{"compound": "Zr₃RhO", "space_group": "#63", "method": "DFT-r2SCAN", "total magnetic moment per atom [μB/atom]": 0.0}